In the lab, GaCuSe2 (I-42d) shows a band gap of 1.68 eV (chalcopyrite). Within PBEsol0, chalcopyrite GaCuSe$_{2}$ is found to have a calculated smallest direct gap of 1.905 eV.

Within PBE+D3, ZnSn$_{5}$O$_{6}$ [Pmm2] is found to have a calculated smallest direct gap of 1.430 eV.

LiSbTe$_{2}$ [R$\bar{3}$m] was studied in PW91, where its calculated smallest direct gap equals 0.763 eV.

Within PBE0@PBE, SnSi3 [P-4m2] is found to have a calculated smallest direct gap of 1.575 eV.

Within HSE06+D3(BJ), cubic PbCsBr$_{3}$ [Pm$\bar{3}$m] is found to have a calculated smallest direct gap of 2.400 eV.

vacancy-ordered double perovskite Rb2SnBr6 [Fm-3m] was studied in GLLB-SC, where its calculated smallest direct gap equals 2.857 eV.

Within PBE0@PBE, LiNbWO6 [R3] is found to have a calculated smallest direct gap of 5.285 eV.

Within PBEsol, a sheet of Sn2GeSe6 (+1.5% biaxial strain in its plane) is found to have a calculated smallest direct gap of 0.812 eV.

Ga$_{2}$SiTe [P3m1] (+1% biaxial strain in the (0001) plane) was studied in HSE06, where its calculated smallest direct gap equals 0.152 eV.

Within revPBE+D3(BJ), InGaSTe [Pmn21] (-1.5% uniaxial strain along [100]) is found to have a calculated smallest direct gap of 1.251 eV.

NaBaHfBiO6 [F-43m] was studied in PBE0@PBE, where its calculated smallest direct gap equals 3.890 eV.

Within HSE06@PBE, ordered W$_{0.75}$Mo$_{0.25}$O$_{3}$ [Pmm2] (+2.4% uniaxial strain along [010]) is found to have a calculated smallest direct gap of 1.944 eV.